(10-10) Mg₃ReH₇ surface (space group No. 194), Mg₂H₃ termination above 4 H by DFT (r2SCAN) -> outer atoms move out from slab middle (Mg) -0.32 Å, outer atoms move out from slab middle (H) 0.11 Å
(110) Y₃Ga₅ surface (space group No. 62), Ga termination above a half layer of Ga, Ga and YGa by DFT (r2SCAN) -> outer atoms move out from slab middle (Ga) 0.02 Å
(0001) Ca₅P₃F surface (space group No. 193), a half layer of Ca₂F termination above Ca₃P₃ by DFT (r2SCAN) -> outer atoms move out from slab middle (Ca) 0.01 Å, outer atoms move out from slab middle (F) -0.75 Å
anhydrite (CaSO4) (space group Cmcm), (010) surface, ending in 2 O over CaS by DFT (r2SCAN) -> outer atoms move out from slab middle (O) -0.05 Å
LaIrGe2 (space group Cmcm), (010) surface, ending in Ge over La by DFT (r2SCAN) -> outer atoms move out from slab middle (Ge) -0.11 Å
(111) L21 Co₂CrAl surface, a half layer of Al termination above Co by DFT (r2SCAN) -> outer atoms move out from slab middle (Al) -0.11 Å
(11-20) Ba₄SrCa₈ surface (space group No. 166), Ba₄SrCa₈ termination above Ba₄SrCa₈ by DFT (r2SCAN) -> outer atoms move out from slab middle (Sr) 0.12 Å, outer atoms move out from slab middle (Ba) 0.18 Å
K2Cu(CO3)2 (space group Fdd2), (100) surface, ending in O over KCO, O and Cu by DFT (r2SCAN) -> outer atoms move out from slab middle (O) 0.00 Å
(103) DyFe₂Ge₂ surface (space group No. 139), Fe termination above Ge by DFT (r2SCAN) -> outer atoms move out from slab middle (Fe) -0.47 Å
(11-2) La₃Y₂ScTe₆ surface (space group No. 12), La₃Y₂ScTe₆ termination above La₃Y₂ScTe₆ by r2SCAN+rVV10 -> outer atoms move out from slab middle (La) -0.20 Å, outer atoms move out from slab middle (Y) -0.29 Å, outer atoms move out from slab middle (Sc) -0.35 Å
(013) Au₂Al surface (space group No. 62), AuAl termination above Au by DFT (r2SCAN) -> outer atoms move out from slab middle (Al) -0.08 Å, outer atoms move out from slab middle (Au) 0.07 Å
(101) BaZn₂Al₂ surface (space group No. 139), a half layer of Ba termination above Al by DFT (r2SCAN) -> outer atoms move out from slab middle (Ba) 0.02 Å
(150) layered perovskite strontium pyroniobate surface (space group No. 36), SrO₂ termination above Nb by DFT (r2SCAN) -> outer atoms move out from slab middle (Sr) -0.21 Å
(101) LaZnSbO surface (space group No. 129), Sb termination above ZnO by DFT (r2SCAN) -> outer atoms move out from slab middle (Sb) 0.20 Å
(310) Ag₄OF₂ surface (space group No. 12), Ag termination above F, Ag and O by DFT (r2SCAN) -> outer atoms move out from slab middle (Ag) -0.14 Å
(10-10) Ho₂In surface (space group No. 194), HoIn termination above 2 Ho by DFT (r2SCAN) -> outer atoms move out from slab middle (Ho) -0.04 Å, outer atoms move out from slab middle (In) -0.12 Å
Ca3Pt4Si4 (space group Immm), (010) surface, ending in Ca3Pt4Si4 over Ca3Pt4Si4 by DFT (r2SCAN) -> outer atoms move out from slab middle (Ca) -0.14 Å
(100) Hg₂Cd₂ZnTe₅ surface (space group No. 119), Hg₂Cd₂ZnTe₅ termination above Hg₂Cd₂ZnTe₅ by r2SCAN+rVV10 -> outer atoms move out from slab middle (Zn) -0.64 Å, outer atoms move out from slab middle (Hg) -0.56 Å
La2MgCu2 (space group P4/mbm), (201) surface, ending in Cu over La by DFT (r2SCAN) -> outer atoms move out from slab middle (Cu) -0.30 Å
CuHPO₄ (copper(II) hydrogen phosphate) (space group No. 148), (10-11) facet, Cu termination above HO₄ by DFT (r2SCAN) -> outer atoms move out from slab middle (Cu) -0.55 Å
(010) Tm₄Ni₂InGe₄ surface (space group No. 12), Tm₄Ni₂InGe₄ termination above Tm₄Ni₂InGe₄ by DFT (r2SCAN) -> outer atoms move out from slab middle (Tm) -0.04 Å, outer atoms move out from slab middle (Ni) -0.20 Å, outer atoms move out from slab middle (In) 0.01 Å
FeSn2 (space group I4/mcm), (110) surface, ending in half a plane of Sn over Sn by DFT (r2SCAN) -> outer atoms move out from slab middle (Sn) -0.05 Å
(100) CaTi₅O₁₁ surface (space group No. 62), 2 O termination above 2 Ti and 3 O by DFT (r2SCAN) -> outer atoms move out from slab middle (O) 0.06 Å
Y2CuO4 (space group Cmce), (111) surface, ending in half a plane of O over 2 Y by DFT (r2SCAN) -> outer atoms move out from slab middle (O) -0.19 Å
YVO4 (space group I41/amd), (110) surface, ending in 2 O over YV by DFT (r2SCAN) -> outer atoms move out from slab middle (O) 0.04 Å
ThSi (thorium monosilicide) (space group No. 62), (100) facet, Th termination above Si by DFT (r2SCAN) -> outer atoms move out from slab middle (Th) -0.26 Å
(100) TiCuSi surface (space group No. 62), Ti termination above Cu by DFT (r2SCAN) -> outer atoms move out from slab middle (Ti) -0.29 Å
erlichmanite (osmium disulfide), (110) facet, S termination above Os₂S₂ by DFT (r2SCAN) -> outer atoms move out from slab middle (S) -0.12 Å
(101) ScPdGa surface (space group No. 62), Pd termination above Sc₂Ga by DFT (r2SCAN) -> outer atoms move out from slab middle (Pd) -0.60 Å
Ba5LaS6 (space group C2/m), (10-1) surface, ending in S over Ba5LaS4 by r2SCAN+rVV10 -> outer atoms move out from slab middle (S) -0.10 Å
Zn4P6N12S (space group I-43m), (100) surface, ending in half a plane of P over 2 Zn by DFT (r2SCAN) -> outer atoms move out from slab middle (P) 0.17 Å
CsV3O6(SeO3)2 (space group P63), (10-10) surface, ending in O over half a plane of O, half a plane of O and CsVSe by DFT (r2SCAN) -> outer atoms move out from slab middle (O) 0.03 Å